First-principles data

At the HSE06 level, orthorhombic Au3NaO2 (space group Ibam) shows a formation energy of -0.33 eV/atom.

In experiments on Cu2CeSi2 (I4/mmm), the bulk modulus is 120 GPa. At the r2SCAN level, tetragonal Cu2CeSi2 (space group I4/mmm) (no spin) shows a bulk elastic modulus of 124 GPa.

According to HSE06, orthorhombic lithium perrhenate (LiReO4) (space group Cmcm) has a calculated min. direct gap of 5.37 eV.

At the r²SCAN+rVV10 level, RbHgS (space group C2/c) shows a mean atomic volume of 34.9 Å³ per atom.

According to r2SCAN, hexagonal Al9Ru2Sr (space group P6/mmm) has a net magnetic moment μ of 0.00 μ_B/atom.

At the r²SCAN+rVV10 level, trigonal Th2SrI6 (space group P-3m1) shows a net magnetic moment μ of 0.00 μ_B/atom.

According to r2SCAN, cubic NpNaF6 (space group Fm-3m) (remark: the magnetic order is undecided) has a net magnetic moment μ of 0.25 μ_B/atom.

According to PBE, tetragonal Bi3Gd3O8Cl2 (space group P4mm) has a crystal density of 7.67 g/cm^3, an E_compound − E_competing phases of 18 meV/atom and a cohesive energy of 5.21 eV/atom.

According to PBE, rhombohedral PaSr2P2 (space group R-3m) has a calculated energy band gap of 0.00 eV.

Experiment gives CoF3 (phase not stated) a density of 3.88 g/cm³ (hexagonal crystals). According to r²SCAN+U, tetragonal cobalt trifluoride (CoF3) (space group I4_1/amd) has a crystal density of 2.95 g/cm^3 and an E_compound − E_competing phases of 35 meV/atom.

At the r²SCAN+U level, monoclinic CrAs2O7 (space group C2/c) shows a mean atomic volume of 12.8 Å³ per atom.

According to r²SCAN+rVV10, Na3Au(N3)2 (space group P-3m1) has a crystal density of 3.63 g/cm^3, an E_compound − E_competing phases of 78 meV/atom and a cohesive energy of 3.73 eV/atom.